tetragonal RhNiSi2 (P4mm), point defect Ge_Si (next to 4 Ni, 2 Rh and 4 Si), 1 out of 16 by DFT-r2SCAN → density of states within about 0.4 eV of the Fermi energy 0.362 states/eV per atom
trigonal Y3NiIn3Si2 (P31m), neutral point defect Y_i, relative to the pure elements, supercell of 27 atoms by PET-OMat-S (machine-learned potential) → energy of formation 4.37 eV
monoclinic La2FeAlO6 (C2/m) by DFT-PBEsol (remark: not the ground state) → maximum site-projected spin moment 3.879 μB
orthorhombic Ba6Mg2In (Fmmm), (010) facet, t_film = 14.9 Å by DFT-HSE06 → theoretical band gap 0.00 eV
Ge6Si5C3 (Cm), B substituting for C (next to 4 Ge), 1 in 6 by BEEF-vdW (remark: doubtful: it includes the strain energy of another functional's geometry) → ΔE_sub -1.03 eV
L12 Pt3Sn (Pm-3m), (311) facet, t_film = 7.2 Å by vdW-DF2 → vacuum work function 5.27 eV
ScIrGa2 (P21/m) by PET-OMAD-S (machine-learned potential) → bulk modulus B_0 120 GPa
triclinic Zr7P4 (P-1), point defect As_P (site 4 of 4), 1 out of 16 by WC (remark: doubtful: it includes the strain energy of another functional's geometry) → ΔE_sub 0.60 eV
cubic TiRuFeAl (F-43m) by MACE-MPA-0 (machine-learned potential) → bulk modulus B_0 197 GPa
rock salt ZrN (Fm-3m), point defect Li_Zr, doped with 3.7% lithium by DFT-r2SCAN → density of states within about 0.4 eV of the Fermi energy 0.279 states/eV per atom
tetragonal AgIn5 (P4/mmm), point defect Mg_In (site 3 of 3), 1 out of 20 by DFT-r2SCAN → density of states within about 0.4 eV of the Fermi energy 0.410 states/eV per atom
Pb5Sn3Te8 (Cmmm), Ge substituting for Pb (site 3 of 3), 1 in 10 by DFT (LDA) → ΔE_sub 0.72 eV
rhombohedral ScCl (R-3m), sheet, 3 layers thick by r2SCAN+D3(BJ) → vacuum work function 4.43 eV
orthorhombic YB2C (Pbam), (010) facet, t_film = 10.2 Å by DFT-r2SCAN → vacuum work function 3.21 eV
tetragonal SnTe3 (P4/nmm), (100) facet, t_film = 11.0 Å by rev-vdW-DF2 (remark: doubtful: it includes the strain energy of another functional's geometry) → surface energy γ 0.42 J/m²
tetragonal Np2SO (P4/mmm) by DFT-HSE06 → theoretical band gap 0.00 eV